Crystal	Space group	Case	Functional	Remark	Mean density of states in a window of roughly ±0.2 eV centred on E_F [states/eV per atom]
(100)-oriented CaCuAl surface	Pnma	7.0 Å thick film	HSE06	doubtful	0.306